Ga replacing Si near the interface of an amorphous SiO₂ layer on amorphous InGaZnO₄, d = 1.3 Å from interface 1 into a-SiO₂, local coordination 4 × O by HSE06 (remark: one site in one model; a metastable level; this method missed its lab check; includes rebonding) -> vertical trap level E_T − E_V(a-InGaZnO₄) for charge 0 → -1 2.56 eV, ionic relaxation energy in charge state -1 after a vertical transition from charge state 0 1.90 eV, configuration coordinate displacement ΔQ for the 0/-1 transition 12.7 amu^½ Å
N on O's site near the interface of amorphous Al2O3 on amorphous InGaZnO4, 2.7 Å into the amorphous InGaZnO4 from interface 2, at a site bonded to 1 Ga + 2 In + 1 Zn by HSE06 (remark: one site in one model; a metastable level; a nearby site is lower; a lower state of another sort isn't counted; includes a wider rearrangement of the stack; an unsure charge correction; this method missed its lab check; includes rebonding) -> vertical trap level E_T − E_V(a-InGaZnO₄) for charge +3 → +2 2.88 eV, ionic relaxation energy in charge state +2 after a vertical transition from charge state +3 1.38 eV, configuration coordinate displacement ΔQ for the +3/+2 transition 16.3 amu^½ Å